Ag2CoF4 (Pbca) by r²SCAN+U → electric field gradient (EFG) V_zz at silver nuclei -6.16 ×10²¹ V/m², η_Q(Ag) 0.80, electric field gradient (EFG) V_zz at cobalt nuclei 9.66 ×10²¹ V/m², η_Q(Co) 0.02, magnitude of the Co quadrupole coupling constant 98.1 MHz, highest Co NQR frequency 21.0 MHz